DFT results

crystal & symmetry & system & theory & remark & result \\
\hline
SiGe9 & R3m & - & DFT-LDA & - & heat of formation 0.0 eV/atom \\
La2LuAl3O9 & Cmmm & - & DFT (PBE) & - & V/N 11 Å3/atom \\
PbSnO2 & - & freestanding sheet, uniaxially strained in-plane by +2%, normal to a shortest lattice vector & MS2 & - & m_e* 0.47 mₑ \\
ordered Sn0.2Ge0.8 & R3m, No. 160 & - & DFT (PBE) & - & heat of formation 0.0 eV/atom \\
Ti2NbVO8 & Pmmm, No. 47 & biaxially strained by +2% in the (100) plane & DFT (PBE) & - & magnetic moment 0.1 Bohr magnetons per atom \\
LiBiGe2O6 & P4/mmm, No. 123 & at 12 GPa & PET-OMat-S (machine-learned potential) & without LO-TO splitting & highest optical phonon frequency at Γ 913 1/cm \\
Mo3VTe8 & P-6m2, No. 187 & biaxially strained by -3% in the (0001) plane & rev-vdW-DF2 & - & V/N 24 Å3/atom \\
SrAl2HfO6 & P4/mmm, No. 123 & at 5 GPa & HSE06@PBE & - & computed E_g (direct) 4.691 eV \\
β-molybdenum digermanide & I4/mmm, No. 139 & biaxially strained by +0.5% in the (001) plane & DFT (PBEsol) & without LO-TO splitting & highest optical phonon frequency at Γ 264 1/cm \\
Zr2Ta5C7 & C2/m & - & MACE-MPA-0 (machine-learned potential) & - & V/N 12 Å3/atom \\
FeCoPtNi & Pmm2, No. 25 & - & DFT (PBEsol) & - & unit-cell parameter a 2.611 angstrom; unit-cell parameter b 3.506 angstrom; c-axis lattice parameter 5.216 angstrom; density 12.82 g/cm^3; average nearest-neighbour interatomic distance 2.499 angstrom \\
CuAlCr4S8 & F-43m, No. 216 & at 9 GPa & TASK & - & magnetic moment 0.9 Bohr magnetons per atom \\